DFT-r2SCAN run on InGaZnO4 in a low-density amorphous state at 5.53 g/cm³, In atom (with a share of the trapped electrons; neighbours O at 2.08, 2.09 and 2.13 Å; nearest metal In at 2.81 Å; 4.34 Å from the defect) at interstitial H (charge -1; as a hydroxyl; nearest metals Zn at 2.3 Å, In at 2.5 Å, In at 2.6 Å, In at 3.0 Å and Ga at 3.5 Å) (remark: not checked against measurements; a learned potential made the glass; metals trap two of the electrons, and in HSE06 such forms are almost never as stable as charge +1; includes a lasting rearrangement of the glass; without the cell's charged background, about 0.2 eV higher per unit of positive charge; with the core hole its sign may differ) finished: initial-state indium 1s core-electron binding energy minus its mean value in the film without defects = -0.10 eV, In 1s binding energy shift in the initial-state approximation, relative to the same atom without the defect = 0.17 eV